{"formula": "monoclinic hafnium(IV) oxide", "case": "hafnium-site tantalum complexed with hafnium-site calcium", "xc": "HSE06", "binding energy for E_F at midgap (energy released on pairing) [eV]": 0.61, "binding energy for E_F at the CBM (energy released on pairing) [eV]": -0.31}